DFT results

With AMSET without the carriers' screening of phonons (r2SCAN's bands fitted to HSE06's, with spin-orbit coupling), we obtain for PbLu2Te4 in P2/m a polar optical phonon (POP) fraction of intrinsic electron scattering at 600 K of 97 %, a best-to-worst-axis S²σ ratio at 600 K from AMSET, at the electron concentration that maximizes the best-axis S²σ of 2.2, an AMSET-calculated best-axis power factor (PF) at 600 K, maximized over electron concentration of 20.2 μW/(cm K²), an electrical conductivity σ calculated with AMSET for 10¹⁹ cm⁻³ electron doping at 600 K of 36 S/cm and an AMSET-calculated mobility at 600 K for an electron concentration of 10¹⁹ cm⁻³ of 22 cm² V⁻¹ s⁻¹.
Calculations on beta-NaFeO2-type magnesium silicon nitride with AMSET without the carriers' screening of phonons (r2SCAN's bands fitted to HSE06's, with spin-orbit coupling) yield a polar optical phonon (POP) fraction of intrinsic electron scattering at 600 K of 86 %, a best-to-worst-axis S²σ ratio at 600 K from AMSET, at the electron concentration that maximizes the best-axis S²σ of 1.1, an AMSET-calculated best-axis power factor (PF) at 600 K, maximized over electron concentration of 2.8 μW/(cm K²), an electrical conductivity σ calculated with AMSET for 10¹⁹ cm⁻³ electron doping at 600 K of 54 S/cm and an AMSET-calculated mobility at 600 K for an electron concentration of 10¹⁹ cm⁻³ of 34 cm² V⁻¹ s⁻¹.
With AMSET without the carriers' screening of phonons (r2SCAN's bands fitted to HSE06's, with spin-orbit coupling), we obtain for CuAu-ordered CuInS2 in P-4m2 a polar optical phonon (POP) fraction of intrinsic electron scattering at 600 K of 94 %, a best-to-worst-axis S²σ ratio at 600 K from AMSET, at the electron concentration that maximizes the best-axis S²σ of 1.0, an AMSET-calculated best-axis power factor (PF) at 600 K, maximized over electron concentration of 7.0 μW/(cm K²), an electrical conductivity σ calculated with AMSET for 10¹⁹ cm⁻³ electron doping at 600 K of 232 S/cm and an AMSET-calculated mobility at 600 K for an electron concentration of 10¹⁹ cm⁻³ of 145 cm² V⁻¹ s⁻¹.
Calculations on Sc₂SeS₂ in Immm, No. 71 with AMSET without the carriers' screening of phonons (r2SCAN's bands fitted to HSE06's, with spin-orbit coupling) yield a polar optical phonon (POP) fraction of intrinsic electron scattering at 600 K of 97 %, a best-to-worst-axis S²σ ratio at 600 K from AMSET, at the electron concentration that maximizes the best-axis S²σ of 1.6, an AMSET-calculated best-axis power factor (PF) at 600 K, maximized over electron concentration of 19.8 μW/(cm K²), an electrical conductivity σ calculated with AMSET for 10¹⁹ cm⁻³ electron doping at 600 K of 27 S/cm and an AMSET-calculated mobility at 600 K for an electron concentration of 10¹⁹ cm⁻³ of 17 cm² V⁻¹ s⁻¹.
Calculations on chalcopyrite cadmium germanium diphosphide (temperature: 600, bands: hse06, carriers: electrons, doping: 19) with AMSET without the carriers' screening of phonons (r2SCAN's bands fitted to HSE06's, with spin-orbit coupling) yield a polar optical phonon (POP) fraction of intrinsic electron scattering at 600 K of 89 %, a Fröhlich scattering rate for electrons in the pristine material at 600 K of 17.1 per ps, an electrical conductivity σ calculated with AMSET for 10¹⁹ cm⁻³ electron doping at 600 K of 456 S/cm and a Seebeck coefficient calculated with AMSET at 600 K and an electron concentration of 10¹⁹ cm⁻³ of -167 μV/K.
Calculations on HgAlSbTe in R3m with AMSET without the carriers' screening of phonons (r2SCAN's bands fitted to HSE06's, with spin-orbit coupling) yield a polar optical phonon (POP) fraction of intrinsic electron scattering at 600 K of 96 %, a best-to-worst-axis S²σ ratio at 600 K from AMSET, at the electron concentration that maximizes the best-axis S²σ of 1.3, an AMSET-calculated best-axis power factor (PF) at 600 K, maximized over electron concentration of 6.2 μW/(cm K²), an electrical conductivity σ calculated with AMSET for 10¹⁹ cm⁻³ electron doping at 600 K of 495 S/cm and an AMSET-calculated mobility at 600 K for an electron concentration of 10¹⁹ cm⁻³ of 309 cm² V⁻¹ s⁻¹.
Calculations on rocksalt magnesium monosulfide in Fm-3m, No. 225 with AMSET without the carriers' screening of phonons (r2SCAN's bands fitted to HSE06's, with spin-orbit coupling) yield a polar optical phonon (POP) fraction of intrinsic electron scattering at 600 K of 99 %, a best-to-worst-axis S²σ ratio at 600 K from AMSET, at the electron concentration that maximizes the best-axis S²σ of 1.0, an AMSET-calculated best-axis power factor (PF) at 600 K, maximized over electron concentration of 6.8 μW/(cm K²), an electrical conductivity σ calculated with AMSET for 10¹⁹ cm⁻³ electron doping at 600 K of 33 S/cm and an AMSET-calculated mobility at 600 K for an electron concentration of 10¹⁹ cm⁻³ of 20 cm² V⁻¹ s⁻¹.
With AMSET without the carriers' screening of phonons (r2SCAN's bands fitted to HSE06's, with spin-orbit coupling), we obtain for K₂CuTaSe₄ in Fddd, No. 70 a polar optical phonon (POP) fraction of intrinsic electron scattering at 600 K of 99 %, a best-to-worst-axis S²σ ratio at 600 K from AMSET, at the electron concentration that maximizes the best-axis S²σ of 3.6, an AMSET-calculated best-axis power factor (PF) at 600 K, maximized over electron concentration of 2.9 μW/(cm K²), an electrical conductivity σ calculated with AMSET for 10¹⁹ cm⁻³ electron doping at 600 K of 1 S/cm and an AMSET-calculated mobility at 600 K for an electron concentration of 10¹⁹ cm⁻³ of 1 cm² V⁻¹ s⁻¹.
With AMSET without the carriers' screening of phonons (r2SCAN's bands fitted to HSE06's, with spin-orbit coupling), we obtain for Cd₃O₂S in Cc, No. 9 a polar optical phonon (POP) fraction of intrinsic electron scattering at 600 K of 89 %, a best-to-worst-axis S²σ ratio at 600 K from AMSET, at the electron concentration that maximizes the best-axis S²σ of 1.1, an AMSET-calculated best-axis power factor (PF) at 600 K, maximized over electron concentration of 3.9 μW/(cm K²), an electrical conductivity σ calculated with AMSET for 10¹⁹ cm⁻³ electron doping at 600 K of 137 S/cm and an AMSET-calculated mobility at 600 K for an electron concentration of 10¹⁹ cm⁻³ of 85 cm² V⁻¹ s⁻¹.
With AMSET without the carriers' screening of phonons (r2SCAN's bands fitted to HSE06's, with spin-orbit coupling), we obtain for BiCuTe₂ in Pnma, No. 62 a polar optical phonon (POP) fraction of intrinsic electron scattering at 600 K of 87 %, a best-to-worst-axis S²σ ratio at 600 K from AMSET, at the electron concentration that maximizes the best-axis S²σ of 9.0, an AMSET-calculated best-axis power factor (PF) at 600 K, maximized over electron concentration of 56.1 μW/(cm K²), an electrical conductivity σ calculated with AMSET for 10¹⁹ cm⁻³ electron doping at 600 K of 37 S/cm and an AMSET-calculated mobility at 600 K for an electron concentration of 10¹⁹ cm⁻³ of 21 cm² V⁻¹ s⁻¹.
With AMSET without the carriers' screening of phonons (r2SCAN's bands fitted to HSE06's, with spin-orbit coupling), we obtain for Li₂SiSe₃ in Cc, No. 9 a polar optical phonon (POP) fraction of intrinsic electron scattering at 600 K of 74 %, a best-to-worst-axis S²σ ratio at 600 K from AMSET, at the electron concentration that maximizes the best-axis S²σ of 3.6, an AMSET-calculated best-axis power factor (PF) at 600 K, maximized over electron concentration of 10.3 μW/(cm K²), an electrical conductivity σ calculated with AMSET for 10¹⁹ cm⁻³ electron doping at 600 K of 4 S/cm and an AMSET-calculated mobility at 600 K for an electron concentration of 10¹⁹ cm⁻³ of 2 cm² V⁻¹ s⁻¹.
With AMSET without the carriers' screening of phonons (r2SCAN's bands fitted to HSE06's, with spin-orbit coupling), we obtain for ZnBeSe₂ in I-42d, No. 122 a polar optical phonon (POP) fraction of intrinsic electron scattering at 600 K of 97 %, a best-to-worst-axis S²σ ratio at 600 K from AMSET, at the electron concentration that maximizes the best-axis S²σ of 1.0, an AMSET-calculated best-axis power factor (PF) at 600 K, maximized over electron concentration of 15.2 μW/(cm K²), an electrical conductivity σ calculated with AMSET for 10¹⁹ cm⁻³ electron doping at 600 K of 72 S/cm and an AMSET-calculated mobility at 600 K for an electron concentration of 10¹⁹ cm⁻³ of 45 cm² V⁻¹ s⁻¹.